Formula & Case & Method & Remark & d(Ru_ads–Cl_surf), shortest [Å] & net Bader charge of the adsorbed molecule [e] \\
\hline
m-HfO$_2$($\bar{1}$11) with surface chlorine in both bridging (6.9 nm⁻²) and terminal (2.3 nm⁻²) positions & RuO4 adsorbed, simulation cell cross-section 1.31 nm² & r2SCAN+rVV10 & includes the strain of a crowded layer & 3.58 & -0.02 \\